First-principles data

We ran r²SCAN-D4//ωB97X-D3(BJ) on the gas-phase dissociation ZnEt(vinyl) → Zn(vinyl) + C2H5 (remark: not checked against measurements) and found that its bond dissociation energy at 0 K is 2.66 eV.

We ran r²SCAN+rVV10 on rev-vdW-DF2 geometries on an ordered monolayer of the thiol C18H38S (R-SH → RS* + ½ H2, R = octadecyl) on bare Cu(100) (4.51 molecules per nm², 2 per cell) (remark: not checked against measurements; without the metal adatoms that real thiolates bind) and found that its reaction energy per molecule (from the uncoated surface and the gas, negative if favourable) is -3.18 eV.

When an Ir_Si center in α-quartz silica (charge -3, spin 1, about C1 symmetry, nucleus: O with 2 Si at 1.58 to 1.68 Å, 3.23 Å from the atom with the most spin) is calculated with DD-PBE0 on HSE06 geometries (remark: the ground state is unsure), the isotropic ¹⁷O hyperfine coupling a is -7.70 MHz, the axial ¹⁷O hyperfine coupling b (A∥ = a + 2b) is -1.13 MHz, the quadrupole coupling eQVzz/h of ¹⁷O is -5.38 MHz and the net spin on the atom (in its Voronoi cell) is 0.019 electrons.

We ran rev-vdW-DF2 on C in place of one N atom 0.8 Å below the N-terminated ε-TaN(10-11) surface (remark: this method missed its lab check on pure metals; reference state: run without spin, though it may be magnetic) and found that its segregation energy (from the like site 4.8 Å deep, negative if this site is favored) is 0.32 eV.